Calculated properties

| Compound | System | Method | Remark | Lower bound on the orders of magnitude by which uptake is faster on W(110) than on SiO2 at 150 °C | Upper limit of log10(R_W(110)/R_SiO2) for uptake at 150 °C |
|---|---|---|---|---|---|
| bare W(110) surface relative to amorphous SiO2 with 4.1 OH nm⁻² | initial uptake of Hf(NO3)4 after the inhibitor aniline (100 Pa; a full layer wherever it stays), precursor at 10 Pa | transition-state theory on optB88-vdW//r²SCAN+rVV10 (no better than guessing on published processes) | r2SCAN+rVV10 missed its lab check on sticking probabilities; first steps on ideal surfaces, not a film's selectivity; one patch of a glass that a learned potential made; the limits are for a further step that takes 1 s or no time; the slab has a lower form; this approach missed its lab check on selectivity; uptake on W(110) is rough | 0.0 | 1.5 |